Computed values

| Compound | System | Method | Remark | Result |
|---|---|---|---|---|
| otherwise H-covered Si(001)-2×1, with one C atom just under the site | reaction SiHCl3(g) → SiHCl2* + Cl* (dissociative adsorption) at the two atoms of one dimer (bare Si and bare Si), 2.36 nm² cell | rev-vdW-DF2//r2SCAN+rVV10 | r2SCAN+rVV10 missed its lab check on barriers | activation barrier relative to the adsorbed state 0.18 eV; TS energy vs. separated reactants -0.24 eV; energy barrier of the reverse step 2.20 eV; overall kinetic barrier (largest cumulative energy climb between any state and a later one) 0.18 eV |
| W at the Σ5 (310)[001] symmetric tilt grain boundary in fcc Ir | one solute atom per 0.94 nm² | r²SCAN | this method missed its lab check | minimum segregation energy over all sites, relative to a substitutional site in bulk Ir (negative if bound) -0.32 eV |
| the gas-phase dissociative ionization e⁻ + GeHMe2 → GeMe2 + H⁺ + 2 e⁻ | - | r2SCAN-D4//ωB97X-D3(BJ) | not checked against measurements; a structure keeps a stray imaginary mode | thermochemical threshold at 0 K 16.03 eV |
| Si2H6 on AlN(0001) with the top Al atoms 75% NH2- and 25% NH3-covered | molecular adsorption, coverage 1.00 nm⁻² | r2SCAN+rVV10 | not checked against measurements; the slab has an unscreened polarization field | adsorbate binding energy Eb (more negative = stronger binding) -0.33 eV |
| the gas-phase dissociative ionization e⁻ + CrCp → Cr⁺ + Cp + 2 e⁻ | - | r2SCAN-D4//ωB97X-D3(BJ) | not checked against measurements | thermochemical threshold at 0 K 9.59 eV |
| hydrogen–vacancy complex (one H in V_O) in amorphous InGaZnO4 quenched at a rate of 3 K ps⁻¹ | q = +1, H–Ga = 1.61 Å, H–In = 2.03 Å, nearest O at 2.48 Å from H | r²SCAN | a learned potential made the glass; this method's wavenumbers just missed their lab check | harmonic ν_max of H 1829 cm⁻¹; q_Bader(H) -0.46 e |
| amorphous phase of In-Ga-Zn-O with 1:4:1 cation stoichiometry | Ga atom (bonded to 4 O at 1.84 to 1.87 Å), defect-free quenched configuration #1 | r²SCAN | such values missed their lab check; a learned potential made the glass | ⁷¹Ga C_Q 24.3 MHz; electric field gradient asymmetry parameter 0.66 |
| substitutional fluorine impurity (F_O) in an amorphous oxide of Ga and Zn in the atomic ratio 1:5 | average over sites, Fermi energy at the conduction band bottom, with respect to ½F2 and ½O2 | HSE | a learned potential made the glass; not checked against measurements; some of its traps are shallow in r2SCAN, and may ionise in a larger cell | E_f (q = -1) 0.23 eV |
| methylated amorphous SiO2 (a model of SiOCH), with 2.8 Si-CH3 and 1.4 OH per nm² | reaction O-H* + Ru(PhEt)(Et-chd) → O-Ru(Et-chd)(PhEt·H)* (Ru(PhEt)(Et-chd) = (1-ethyl-1,4-cyclohexadiene)(ethylbenzene)ruthenium), 1.45 nm² cell, gas at 10 Pa | transition-state theory on HSE06-D3(BJ)//r2SCAN+rVV10 | r2SCAN+rVV10 missed its lab check on sticking probabilities; a lower path may exist; one patch of a glass that a learned potential made; the slab may have a lower form; with estimated vibrations | log10(k/s⁻¹) from the adsorbed state at 250 °C -1.9 |
| the B20 CoSi(001) / about 10 Å of melt-quenched TiN / B20 CoSi(001) junction | the lowest in energy of 3 small samples, listed from the bottom up, close-packed rows parallel | PBEsol + Landauer transport | the same calculation in r2SCAN missed its lab check on sharp joins of pure metals; a learned potential made the glass; the film is partly ordered; sensitive to the cell, as the crystal has few channels; its magnetic state is unsure | ASR (area-specific resistance) 56.3 fΩ m²; mean electron reflection probability 80.8 %; specific Landauer conductance (per unit area) 0.01435 ×10¹⁵ S/m² |
| zincblende Al0.75Sc0.25N with 18.8% Hf and 6.25% charge-compensating vacancies on the cation sublattice | cell and ions relaxed to zero stress, single Al24Sc12Hf9N48 SQS cell | LDA | not checked against measurements | cell length a 4.561 Å |
| amorphous Si2N2O surface carrying 1.7 × 10¹⁴ NH2, 3.4 × 10¹⁴ OH and 3.4 × 10¹⁴ NH per cm² | band of the antisymmetric Si-N stretch of NH bonded to two Si (mixed with the Si-O stretch of OH bonded to Si; 2 modes per cell), 1.2 nm² supercell | GGA-PBEsol | not checked against measurements; one small patch, and a learned potential made the glass | infrared intensity per cell for polarization perpendicular to the surface 53 km/mol |